Crystal & Space group & System & Theory & Remark & Result \\
\hline
gallium phosphide & F$\bar{4}$3m & Zn_Ga at the (111) intrinsic stacking fault, charge -1 & r2SCAN (VASP) & not checked against measurements; uncertain by about 0.005 eV from the potential step across the fault & dopant segregation energy at the site closest to the fault plane, taken from the side of the polar fault with the lower dopant energy, negative values meaning segregation is favored 0.010 eV; dopant segregation energy at the most favorable site near the fault, taken from the side of the polar fault with the lower dopant energy, negative values meaning segregation is favored 0.002 eV \\
4H-SiC & P63mc & Co on Si's site, 4H polytype, charge 0, spin 1/2, on the hexagonal site of Si, about Cs symmetry, nucleus: C with 3 Si at 1.87 to 1.89 Å and 1 Co at 1.93 Å, 1.93 Å from the atom with the most spin, mean of 2 alike & DD-PBE0 on HSE06 geometries & may be spin-contaminated & ¹³C isotropic hyperfine parameter a$_{iso}$ -17.5 MHz; anisotropic ¹³C HFC A$_{aniso}$ (A∥ = A$_{iso}$ + 2A_aniso) -6.59 MHz; Voronoi spin population of the atom -0.054 electrons \\
gas-phase dissociation Si(NMe2)3(OH) → Si(NMe2)2(OH) + NMe2 & - & - & PBE0-D3(BJ)//ωB97X-D3(BJ) & not checked against measurements & bond dissociation energy at 0 K 4.04 eV \\
β-silicon nitride & - & $\mathrm{S_{N}}$ center, charge -2, spin 1/2, on the N site with 3 Si at a mean 1.74 Å, about C1 symmetry, nucleus: Si with 3 N at 1.79 to 1.80 Å and 1 S at 2.21 Å, with the most spin & PBEsol on HSE06 geometries & this charge is never the stable one & Voronoi spin population of the atom 0.312 electrons \\